bilayer of BiTeCl (Te-Bi-Cl from the bottom) on BiTeCl (Cl-Bi-Te from the bottom) sliding from AcB CaB to AcB AbC stacking, site order: bottom to top, uppercase = anion by rev-vdW-DF2 (remark: the same calculation in r2SCAN+rVV10 missed its lab check; sensitive to the choice of valence shells) => shear domain wall thickness in the FK model 2.60 nm
TiSi (space group Pnma), interstitial Ar, most stable site, Ar next to 3 Ti and 1 Si, host Si displaced off the lattice sites by DFT-r2SCAN => q_Bader(Ar) -0.31 e, argon atomic volume V from Bader partitioning 15.3 Å3
amorphous SiO2 with 4.1 OH per nm², band of the Si-O stretch of OH bonded to Si (mixed with the Si-O stretch of O bonded to Ru and Si; the higher in wavenumber of 2 such; one mode per cell) at the reacting site after the step O-H* + O-Ru(EtCp)* → (O)2Ru* + EtCpH (earlier: Ru(EtCp)(dmpd) binds at O-H and loses dmpd as Hdmpd; dmpd = 2,4-dimethylpentadienyl), 1.5 nm² cell by DFT-PBEsol (remark: one small patch, and a learned potential made the glass; the product may have lower forms) => d_avg of the bonds involved in the stretching mode 1.618 Å
fluorinated anatase TiO2(001), with 4.7 terminal F per nm², after adsorbing 1.6 HF per nm², 1.28 nm² cell by r²SCAN+rVV10 (remark: a rebuilt layer, which a real surface needn't reach) => Q_Bader (mean) of added H bound to 1 O 0.65 e, ⟨d(H–O)⟩ for added H bonded to 1 O 0.971 Å
ordered Hf0.5Zr0.5O2 (space group #2), Ba-on-Hf substitution, alloy with ordered site occupancies by DFT-r2SCAN (remark: this charge state isn't settled) => net atomic charge of Ba from Bader analysis, defect charge state +1 1.60 e
nickel monoaluminide (space group #221), F at a vacancy of Ni near Ni on Al's site by DFT-r2SCAN (remark: another form has nearly the same energy) => relaxation volume V_rel calculated with a supercell of 216 lattice sites 0.4 Å3, minimum interatomic distance between the defect atom and Al 1.92 Å, Bader charge of the F defect atom -1.03 e
amorphous InGaZnO_x (In/Ga/Zn molar ratio 2/3/1), O atom (bonded to 1 In and 2 Ga at 1.84 to 2.20 Å), defect-free quenched configuration #7 by r²SCAN with semicore states (remark: such values missed their lab check; a learned potential made the glass) => ¹⁷O QCC (C_Q) 4.59 MHz
NF3 adsorbed on bare Cu2O(111), coverage 0.81 per nm², reacted: split into NO (with O from the surface, unbound) and 3 × F (on Cu), 3 F-N bonds opened by HSE06-D3//r²SCAN+rVV10 (remark: not checked against measurements; other products may be lower) => E_ads for reactive adsorption from the gas phase (negative if exothermic) -2.13 eV
Ga2O3 in the amorphous state, O atom (bonded to 3 Ga; 3.46 Å from the defect) at interstitial H (charge -1; as H on metal; nearest metals Ga at 1.6 Å, Ga at 1.8 Å, Ga at 3.3 Å, Ga at 3.3 Å and Ga at 3.4 Å) by HSE06 on r²SCAN geometries (remark: such values missed their lab check; a learned potential made the glass; usually not the lowest form at this charge) => ¹⁷O QCC (C_Q) 5.82 MHz
CuCl(110) surface, reaction Cu* + Cl* + C2H6(g) → Cu(C2H5)* + HCl(g) at a top Cu atom (originally bonded to 3 Cl), simulation cell with a 1.60 nm² cross-section parallel to the surface by r²SCAN+rVV10 (remark: not checked against measurements; the whole slab distorted, so it may not be the real surface) => ΔE of ligand uptake 1.80 eV
molybdenum disilicide (space group #139), Sb-on-Mo substitution by PBEsol on r²SCAN geometries (remark: not checked against measurements; may not be converged with the cell's size) => Sb impurity formation energy, referenced to bulk Sb and bulk Mo 6.91 eV
vacancy-compensated Al-doped Pca2₁ HfO2, Al on 12.5% of cation sites and vacancies on 3.12% of O sites, epitaxially strained to the (001) plane of the polar phase at 0% biaxial strain, in its own lowest-energy orientation, single Hf28Al4O62 SQS by r²SCAN+rVV10 (remark: not checked against measurements) => short lattice constant of the pseudocubic cell 4.973 Å, intermediate pseudocubic lattice parameter 5.027 Å, pseudocubic long-axis length 5.248 Å